Computed values

1. MoW₃Te₈ (space group P1̄, #2): HSE06+D3(BJ) near-Fermi-level density of states (DOS, window half-width ≈ 0.4 eV) 0.156 states/eV per atom
2. NiCo₃Si₈ (space group Cmmm, #65): TPSS near-Fermi-level density of states (DOS, window half-width ≈ 0.4 eV) 0.280 states/eV per atom
3. Ti₄CoCu₈Al₃ (space group P4/mmm, #123), biaxially strained by -0.8% in the (001) plane: r2SCAN meta-GGA near-Fermi-level density of states (DOS, window half-width ≈ 0.4 eV) 0.550 states/eV per atom, spin polarization P close to the Fermi level 2.46 %, largest local magnetic moment (spin contribution) 1.807 μB
4. Zr3TaNb8 (space group R3m), +1% biaxial strain in the (10-10) plane: GAM near-Fermi-level density of states (DOS, window half-width ≈ 0.4 eV) 1.689 states/eV per atom
5. Sn4Ta4TeSe3 (space group I4mm), +2% biaxial strain in the (001) plane: rVV10 near-Fermi-level density of states (DOS, window half-width ≈ 0.4 eV) 0.425 states/eV per atom, average in-plane normal stress (+ tensile, − compressive) 2.814 GPa
6. NpSi₂ (space group C2/c, #15), under uniaxial strain of +3.6% in the [010] direction, other dimensions fixed: DFT (PBEsol) near-Fermi-level density of states (DOS, window half-width ≈ 0.4 eV) 1.903 states/eV per atom, largest local magnetic moment (spin contribution) 3.381 μB, uniaxial tensile stress (negative in compression) 7.918 GPa
7. Ir₂P₅O₁₂ (space group C2/m, #12): DFT (PBEsol) (remark: doubtful: the average over energy may be far from the value at the Fermi level itself, and can even change the other way) near-Fermi-level density of states (DOS, window half-width ≈ 0.4 eV) 0.137 states/eV per atom
8. IrGe₄ (space group P3₁21, #152): DFT-LDA (remark: doubtful: the average over energy may be far from the value at the Fermi level itself, and can even change the other way) near-Fermi-level density of states (DOS, window half-width ≈ 0.4 eV) 0.237 states/eV per atom